formula  system  theory  remark  result
SiH3SiHSiH3 adsorbed on Si-terminated C54-TiSi2(111) precovered with 15.4 F per nm²  1.36 nm² cell  RPBE//rev-vdW-DF2  the same calculation in rev-vdW-DF2 missed its lab check on clean surfaces; the surface itself rearranges; the layer rearranges into a lower form than its reference; the layer has a lower arrangement that the search missed; may include a further rebuilding of the surface  formation energy (reference species: SiH4(g), H2(g)) 1.45 eV; ΔE_ads relative to the clean surface (positive = weaker adsorption) 1.20 eV
Cu on Ga's site near the interface of amorphous Al2O3 on amorphous InGa3Zn2O8  0.4 Å into the amorphous InGa3Zn2O8 from interface 1, at a site bonded to 4 O, Fermi level at the VBM of amorphous InGa3Zn2O8, against fcc Cu and α-Ga  DFT-HSE06  one site in one model; includes a wider rearrangement of the stack; not converged with the cell's size; an unsure charge correction; a broken-symmetry spin state; its depth differs with its charge; a hybrid's energy for a metal is a doubtful reference; not checked against measurements  ΔHf (q = +4) -0.84 eV
CH3O on Mo(321) with preadsorbed ethylbenzene (1.2 molecules/nm²)  1.67 nm² cell, PhEt: ethylbenzene  optB88-vdW//rev-vdW-DF2  the same calculation in rev-vdW-DF2 missed its lab check on clean surfaces  formation energy (gas-phase references: CH4, H2O, H2) -0.92 eV
interstitial H near the interface of amorphous La2O3 on amorphous SiO2  5.5 Å into the amorphous La2O3 from interface 1, bonded to 1 La + 1 O at charge +2, bonded to 4 La at charge -1, Fermi level at the VBM of amorphous La2O3, against H2 molecules  DFT-HSE06  one site in one model; the H stays a proton, with its electrons on the stack's own atoms; not checked against measurements  ΔHf (q = 0) 1.11 eV
interstitial H near the interface of SiO2 with the ±c faces of 4H-SiC  4.1 Å into the amorphous SiO2 from interface 2, the C face, (000-1), of 4H-SiC against SiO2, bonded to 1 O at charge +1, bonded to 1 Si at charge -1, Fermi level at the VBM of 4H-SiC, against H2 molecules  DFT-HSE06  one site in one model; its depth differs with its charge; not checked against measurements  ΔHf (q = +1) -1.47 eV
F_i in a-In-Ga-Zn-O (In:Ga:Zn = 2:1:3)  site where it relaxes to a fluoride ion in charge state -1, F coordinated to two Zn atoms at 2.06 and 2.06 Å, EF at the CBM, relative to ½F2  DD-PBE0  a learned potential made the glass; not checked against measurements; one site in one model; includes a lasting rearrangement of the glass  charged-state formation energy (q = -1) -3.40 eV
interstitial O near the interface of amorphous SiO2 on amorphous InGaZnO4 (model 2)  0.4 Å into the amorphous SiO2 from interface 2, bonded to 2 O at charge +2, bonded to 1 Si + 2 Zn at charge -2, Fermi level at the VBM of amorphous InGaZnO4, against O2 molecules  HISS  one site in one model; the defect moves or rebonds away from this site; not converged with the cell's size; not checked against measurements  ΔHf (q = -2) 5.71 eV
atomic Al adsorbed on Al-terminated Al3Ta(110) precovered with 17.2 Al per nm²  1.4 nm² cell  r2SCAN+rVV10//rev-vdW-DF2  the same calculation in rev-vdW-DF2 missed its lab check on clean surfaces  formation energy against Al(s) 0.55 eV; ΔE_ads relative to the clean surface (positive = weaker adsorption) 0.21 eV
Sc(CH3NCH2)(N(CH3)2) adsorbed on Sc/Si-terminated ScSi(010) (axes c < a < b)  -  rev-vdW-DF2  this method missed its lab check  formation energy relative to Sc(s), CH4(g), NH3(g) and H2(g) 0.95 eV
SiH3 adsorbed on Ni-terminated δ-Ni2Si(100) (axes b < a < c) precovered with 22.9 Ni per nm²  surface cell area 1.05 nm²  rev-vdW-DF2  this method missed its lab check on clean surfaces  formation energy (reference species: SiH4(g), H2(g)) -2.28 eV; ΔE_ads relative to the clean surface (positive = weaker adsorption) -0.40 eV
interstitial O near the interface of Al2O3 on As-terminated In0.5Ga0.5As(001)  3.1 Å into the In0.5Ga0.5As from interface 1, the upper As-terminated (001) face of In0.5Ga0.5As against Al2O3, bonded to 1 As + 1 Ga at charge 0, bonded to 1 Al + 1 Ga at charge -2, Fermi level at the VBM of In0.5Ga0.5As, against O2 molecules  HISS  one site in one model; not checked against measurements  ΔHf (q = 0) -1.56 eV
an As vacancy near the interface of pseudomorphic Al0.25Ga0.75As on GaAs(001)  2.1 Å into the Al0.25Ga0.75As from interface 1, at a site bonded to 1 Al + 3 Ga, Fermi level at the VBM of GaAs, against grey As  DFT-r2SCAN  one site in one model; not checked against measurements  ΔHf (q = +3) 4.08 eV; ΔHf (q = +2) 3.86 eV; ΔHf (q = +1) 3.41 eV; ΔHf (q = 0) 3.82 eV
CCHCHCHC on Al/Cu-terminated θ-CuAl2(101)  -  RPBE//rev-vdW-DF2  the same calculation in rev-vdW-DF2 missed its lab check  formation energy (reference species: CH4(g), H2(g)) 8.70 eV
Mo(PF3) adsorbed on Si-terminated Mo5Si3(110)  -  RPBE//rev-vdW-DF2  the same calculation in rev-vdW-DF2 missed its lab check; a ligand is bound by another atom than usual  formation energy relative to Mo(s), HF(g), PH3(g) and H2(g) -0.44 eV
atomic H on the (0001) facet of Ru precovered with 1.9 MeCp ligands per square nanometre  surface cell area 1.59 nm²  RPBE//rev-vdW-DF2  the same calculation in rev-vdW-DF2 missed its lab check on clean surfaces  formation energy relative to H2(g) -0.46 eV
interstitial H in non-crystalline In-Ti oxide of metal ratio In:Ti = 5:1  averaged over sites, Fermi level at EC, chemical potential from ½H2  HISS  a learned potential made the glass; not checked against measurements; single trapped electrons weren't searched, and may be lower in hybrids; some of its traps are shallow in r2SCAN, and may ionise in a larger cell  charged-state formation energy (q = -1) 0.20 eV